With HSE, we obtain for an added F atom (bonded to 3 In at 2.30 to 2.35 Å; 3.3 Å into the amorphous In2O3 from the interface) at an O vacancy with added 2 F (charge 0; 5.5 Å into the amorphous In2O3 from the interface) in a stack of amorphous HfO2 on amorphous In2O3 (remark: one small model of the interface; includes a wider rearrangement of the stack) a fluorine partial atomic charge (IAO scheme, ground state) of -0.54 e.